{"compound": "Cu₂GeSSe₂", "space_group": "Cmc2₁, #36", "system": "(010) in-plane biaxial strain of +1.2%", "method": "mBJ", "calculated E_gap [eV]": 0.4}
{"compound": "Al2BAs3", "space_group": "P3m1", "system": "+1% biaxial strain in the (0001) plane", "method": "GLLB-SC", "calculated E_gap [eV]": 0.7}
{"compound": "Ga2AlSb3", "space_group": "I-4m2", "system": "+1.2% uniaxial strain along [100]", "method": "OFR2", "calculated E_gap [eV]": 0.6}
{"compound": "Ni₄Zn₃Al", "space_group": "I4/mmm, #139", "system": "at a pressure of 7.5 GPa", "method": "SevenNet-0 (machine-learned potential)", "remark": "without LO-TO splitting", "top zone-centre optical mode [cm-1]": 321}
{"compound": "spinel CdAl2O4", "space_group": "Fd-3m", "method": "vdW-DF2", "V/N [Å³/atom]": 12}
{"compound": "silver thioaluminate (AgAlS₂)", "space_group": "P3m1, #156", "system": "(101̄0) in-plane biaxial strain of -0.5%", "method": "r2SCAN meta-GGA", "lowest ω_opt(Γ) (< 0 if imaginary) [cm-1]": 37.29}
{"compound": "WTi₂S₅Te", "space_group": "P3m1, #156", "method": "rVV10+SOC", "calculated E_gap [eV]": 0.0}
{"compound": "TlCu₂InCl₆", "space_group": "R3̄, #148", "method": "HSE06 hybrid DFT", "V/N [Å³/atom]": 29}
{"compound": "Zr₂N", "space_group": "I4₁/amd, #141", "method": "DFT (PBEsol)", "V/N [Å³/atom]": 16}
{"compound": "CoAlF₆", "space_group": "R3̄, #148", "method": "DFT (PBEsol)", "formation energy from the elements [eV atom⁻¹]": -2.6}
{"compound": "AlScIrPt", "space_group": "F4̄3m, #216", "method": "DFT (PBEsol)", "calculated E_gap [eV]": 0.0}
{"compound": "ScZr₂N₃", "space_group": "P3̄m1, #164", "method": "HSE06 hybrid DFT", "c33 [GPa]": 473.1, "c44 [GPa]": 185.4, "Voigt-Reuss-Hill Poisson ratio ν_VRH": 0.218, "polycrystalline longitudinal sound velocity [km s⁻¹]": 8.738, "vt (polycrystal) [km s⁻¹]": 5.246, "Debye temperature ΘD from the average sound velocity [K]": 761.7}
{"compound": "Sr₂GaBiO₆", "space_group": "C2/m, #12", "method": "DFT (PBEsol)", "remark": "without LO-TO splitting", "top zone-centre optical mode [cm-1]": 663}
{"compound": "V₄NbC₄", "space_group": "I4/m, #87", "method": "WC", "average DOS within approximately ±0.2 eV of the Fermi level [states/eV per atom]": 0.686}
{"compound": "KNaCdSe2", "space_group": "I-4m2", "system": "on the lattice of KNaCdTe2", "method": "DFT (PBEsol)", "calculated E_gap [eV]": 0.9}
{"compound": "CaSc₂TiO₆", "space_group": "R3̄, #148", "method": "PBEsol+U", "calculated E_gap [eV]": 3.8}
{"compound": "Hf2Ti3ZrN6", "space_group": "P-3m1", "method": "DFT (PBEsol)", "remark": "without LO-TO splitting", "top zone-centre optical mode [cm-1]": 568}
{"compound": "Sr₆Te₃S₂Se", "space_group": "C2, #5", "method": "r2SCAN+D3(BJ)-ATM", "formation energy from the elements [eV atom⁻¹]": -2.2}
{"compound": "InAl₃As₄", "space_group": "P4̄3m, #215", "system": "+0.8% axial strain in the [001] direction", "method": "GFN1-xTB (tight binding)", "E(ε) − E(0) [meV atom⁻¹]": 0.157, "σ_uniaxial (tensile > 0) [GPa]": 0.284}
{"compound": "Zn2Cd2STe3", "space_group": "C2", "method": "PET-MAD-S 1.6 (machine-learned potential)", "formation energy from the elements [eV atom⁻¹]": -0.6}
{"compound": "Mg₃S₂Se", "space_group": "Immm, #71", "method": "r2SCAN meta-GGA", "total (electronic + ionic) dielectric constant": 16}
{"compound": "HfZr₂SSe₅", "space_group": "P3m1, #156", "method": "r2SCAN+D3(BJ)", "reciprocal of the direction-averaged inverse hole effective mass [m_0]": 0.289}
{"compound": "Sn₆SSe₄Te", "space_group": "P3m1, #156", "method": "PET-OMat-S (machine-learned potential)", "remark": "without LO-TO splitting", "top zone-centre optical mode [cm-1]": 198}
{"compound": "Mg3Zn2Se5", "space_group": "I-4m2", "method": "DFT (PBEsol)", "remark": "without LO-TO splitting", "top zone-centre optical mode [cm-1]": 338}
{"compound": "CdAl₄P₄Te", "space_group": "R3m, #160", "system": "+1% axial strain in the [112̄0] direction", "method": "HISS", "calculated E_gap [eV]": 1.0}
{"compound": "Li₂AgAsS₄", "space_group": "I4̄2m, #121", "system": "(100) in-plane biaxial strain of +3%", "method": "DFT (PBEsol)", "V/N [Å³/atom]": 21}
{"compound": "FeNi₇", "space_group": "Fm3̄m, #225", "method": "HSE06 hybrid DFT", "remark": "doubtful: the cell isn't fully relaxed", "formation energy from the elements [eV atom⁻¹]": -0.2}
{"compound": "RbZnSbI₆", "space_group": "P312, #149", "method": "DFT (PBEsol)", "c33 [GPa]": 9.20, "c44 [GPa]": 4.38, "Voigt-Reuss-Hill Poisson ratio ν_VRH": 0.331, "polycrystalline longitudinal sound velocity [km s⁻¹]": 1.931, "vt (polycrystal) [km s⁻¹]": 0.970, "Debye temperature ΘD from the average sound velocity [K]": 91.85}
{"compound": "AgCdAsS₄", "space_group": "I4̄, #82", "system": "at the lattice parameters of AgZnAsS₄", "method": "r2SCAN meta-GGA", "lowest ω_opt(Γ) (< 0 if imaginary) [cm-1]": 47.54, "direction-averaged optical dielectric constant": 6.903, "isotropically averaged refractive index n(λ → ∞)": 2.627}
{"compound": "IrTeBr", "space_group": "P3m1, #156", "system": "at the lattice parameters of IrTeCl", "method": "PET-MAD-S 1.6+D3(BJ) (machine-learned potential)", "remark": "without LO-TO splitting", "top zone-centre optical mode [cm-1]": 232}
{"compound": "VPtAl", "space_group": "F4̄3m, #216", "method": "PET-MAD-S 1.6 (machine-learned potential)", "G_Hill [GPa]": 59.57, "Young's modulus E in the Hill approximation [GPa]": 158.2, "c11 [GPa]": 213.1, "c12 [GPa]": 123.2, "c44 [GPa]": 71.90, "Voigt-Reuss-Hill Poisson ratio ν_VRH": 0.328}
{"compound": "TaWCN", "space_group": "Pmm2, #25", "method": "DFT-LDA", "V/N [Å³/atom]": 10}